DFT results

## BaIn2W2O8 (space group No. 166)
HSE results
theoretical least direct gap: 2.90 eV

## SrAlGeH (space group No. 156)
HSE results
theoretical least direct gap: 1.80 eV
density: 4.03 g/cm³
energy above competing phases: -61 meV/atom

## LiMoO3(OH)·H2O (space group P21)
HSE results
theoretical least direct gap: 3.96 eV

## RbGeH3 (space group No. 160)
HSE results
theoretical least direct gap: 3.65 eV

## La2SnS5 (space group No. 55)
HSE results
theoretical least direct gap: 0.73 eV
theoretical band gap with spin-orbit coupling: 0.58 eV

## Cs2NaSbCl6 double perovskite (space group Fm-3m)
HSE06+D3 results
theoretical least direct gap: 4.08 eV
density: 3.41 g/cm³
energy above competing phases: 0 meV/atom

## RuAsP (space group No. 31)
HSE results
theoretical least direct gap: 1.68 eV

## Bi2S3 (space group No. 166)
HSE results
theoretical least direct gap: 1.34 eV
experiment: Bi2S3 (Pnma): smallest direct gap 1.7 eV (electrodeposited film)

## PbBiO (space group No. 11)
HSE results
theoretical least direct gap: 0.73 eV

## Rb3YF6 (space group No. 139)
HSE results
theoretical least direct gap: 7.04 eV
density: 3.13 g/cm³
energy above competing phases: 90 meV/atom

## K2Mg(SeO3)2 (space group No. 166)
HSE results
theoretical least direct gap: 6.17 eV
density: 3.57 g/cm³
energy above competing phases: -4 meV/atom

## Hg(CN)2 (space group No. 122)
HSE results
theoretical least direct gap: 6.22 eV